Calculated properties

r2SCAN gives the (100) surface of CrB-type VB in Cmcm (4.5 Å film) a work function of 4.19 eV.

PBEsol gives the (001) surface plane of ZrTi2V2N5 in I4/mmm (10.6 Å thick film) a work function of 3.07 eV.

HSE06 gives the (11-20) surface plane of Ru3RhPt2 in P3m1 (5.4 Å thick film) a work function of 4.84 eV.

r2SCAN gives the (100) surface plane of La2Ru2Ga2C in C2/m (12.9 Å thick film) a work function of 3.63 eV.